rev-vdW-DF2 gives Mo(CO)₆/Mo(321) (remark: this method missed its lab check; some starts fell apart, so it may be short-lived) an adsorption energy E_ads (negative = bound) of -5.35 eV and a formation energy relative to Mo(s), CH₄(g), H₂O(g) and H₂(g) of 6.08 eV.
LAK ΔSCF on r2SCAN geometries gives a Ga atom (with a share of the trapped electrons; neighbours O at 1.92, 2.01 and 2.09 Å; nearest metal Zn at 2.44 Å; 1.55 Å from the defect) at an O vacancy (charge 0; the missing O was bonded to 2 Ga and 1 Zn; nearest metals Zn at 1.5 Å, Ga at 1.5 Å, Ga at 2.6 Å, In at 3.3 Å and In at 3.8 Å) in low-density amorphous structure of InGaZnO₄ at 5.24 grams per cubic centimetre (remark: not checked against measurements; a learned potential made the glass; includes a lasting rearrangement of the glass) a ΔBE(Ga 2p) relative to the Ga mean in the defect-free film of -0.31 eV.
RPBE predicts that Sn on Co's site at the basal ⟨a⟩ edge dislocation in Co (P63/mmc) (Burgers vector 1/3⟨11-20⟩, line along ⟨1-100⟩, glide plane (0001), one defect per 8.7 Å of line) (remark: the same calculation in r2SCAN missed its lab check in other metals) has a defect–dislocation interaction energy, with attraction counted as positive of 0.60 eV.
rev-vdW-DF2//r2SCAN+rVV10 predicts that the reaction Li* + F* + HNMe2(g) → Li(NMe2)* + HF(g) at a top Li atom (originally bonded to 5 F) on LiF (100) surface (1.18 nm² cell) (remark: not checked against measurements) has a ΔE_uptake of the ligand of 2.90 eV.
PBEsol on r2SCAN+rVV10 geometries gives a free-standing (201) slab of antipolar orthorhombic (Pbca) Hf₀.₅Zr₀.₅O₂ with 5 cation layers (indexed on a 10.0 × 5.2 × 5.1 Å cell, Hf and Zr in alternate planes, bare) (remark: not checked against measurements; it may have no barrier to the lower form; only metastable) a surface energy γ (mean of both faces) of 1.52 J m⁻², a relative energy with the bulk monoclinic (P21/c) phase set to zero of 747.8 meV per cation and an absolute value of the vacuum-level discontinuity across the film of 0.28 eV.
RPBE predicts that substitutional Re neighboring a lattice vacancy in fcc iridium (Fm3̄m) (in the lowest form on its migration path) (remark: a rival form or path lies close; the same calculation in PBEsol missed its lab check) has a relaxation volume ΔV_rel of -5.3 Å3.
DFT (r2SCAN) predicts that C on Al's site next to Hf on Al's site in alpha-Al2O3 (R-3c) (charge +2, C3 symmetry, local vibrational mode: the 2nd highest of 2, mostly of atoms other than the defect's C) has a fractional contribution to the mode's kinetic energy from the largest contributor of 3 oxygen atoms 1.30 Å from the defect's carbon of 0.33, a proportion of the vibrational mode's kinetic energy carried by an O neighbour 1.30 Å away from the C of the defect (2nd greatest share of 3 such neighbours) of 0.33 and a fraction of the mode's kinetic energy on an O atom 1.30 Å from the defect's C (3rd largest fraction among 3 such atoms) of 0.33.
scalar-relativistic Hartree-Fock gives a single gas-phase pair of neutral H and Cs atoms (lowest electronic state found, relative to the separate atoms) (remark: not checked against measurements) a two-body interaction energy at 0.6 Å separation of 93.35 eV, a two-body interaction energy at 0.7 Å separation of 60.24 eV, a two-body interaction energy at 0.8 Å separation of 39.41 eV, a two-body interaction energy at 0.9 Å separation of 26.28 eV, a two-body interaction energy at 1 Å separation of 17.96 eV and a two-body interaction energy at 1.1 Å separation of 12.65 eV.
DFT (r2SCAN) gives a Ga atom (bonded to 5 O; 3.80 Å from the defect) at an O vacancy holding one H (charge -1; as H on metal; the missing O was bonded to 3 Ga; nearest metals Ga at 1.5 Å, Ga at 1.7 Å, Ga at 2.2 Å, Ga at 2.9 Å and Ga at 3.4 Å) in amorphous Ga2O3 (remark: such values missed their lab check; a learned potential made the glass; metals trap two of the electrons, and in HSE06 such forms are almost never as stable as charge +1; includes a lasting rearrangement of the glass) a ⁷¹Ga quadrupole coupling constant (C_Q) of 17.0 MHz and a ηQ of 0.57.
DFT (r2SCAN) gives vacancy-compensated Ge-doped zinc-blende Al₀.₆₇Sc₀.₃₃N (Ge on 12.5% and vacancies on 4.17% of cation sites) (stress-free, one quasi-random Al24Sc16Ge6N48 cell) (remark: not checked against measurements) a relative energy with respect to the wurtzite phase of 97.2 meV per formula unit.
ωB97M-V//ωB97X-D3(BJ) gives gaseous GeMe3Cl (name: chlorotrimethylgermane) a ΔE_relax (cation, neutral geometry → cation geometry) of -0.72 eV.
rev-vdW-DF2 predicts that the Cu(111) surface reaction cyclo[CH₂CH₂CHCHCH]* → HCp* + H* (HCp = cyclopentadiene) has a d(C–H) at the transition state for the bond being cleaved of 1.59 Å, an abs(ν_imag) at the TS, rigid slab of 965 cm^-1, a transition-state net Bader charge of the adsorbate of -0.21 e and a ZPE correction to the forward barrier of -0.17 eV.